rev-vdW-DF2 gives a freestanding sheet of yellow TlI (2L) a mean nearest-neighbour distance of 3.309 angstrom, a thickness t measured between outermost atomic centres of 10.08 angstrom and a mean layer spacing of 6.474 angstrom.
PBE gives a (101) slab of BaMn2As2 [I4/mmm] (thickness t = 7.5 Å) (remark: not the ground state) a mean nearest-neighbour distance of 2.561 angstrom, a geometric slab thickness excluding atomic radii of 6.455 angstrom and a shortest interatomic contact of 2.346 angstrom.
PBEsol gives a (010) slab of Ge2Sb2Te5 [Cm] (thickness t = 6.0 Å) a mean nearest-neighbour distance of 2.753 angstrom, a geometric slab thickness excluding atomic radii of 3.500 angstrom and a shortest interatomic contact of 2.696 angstrom.
PBEsol gives a (001) slab of CsSeO4 [I4_1/amd] (thickness t = 14.6 Å) a mean nearest-neighbour distance of 1.891 angstrom, a geometric slab thickness excluding atomic radii of 12.68 angstrom and a shortest interatomic contact of 1.657 angstrom.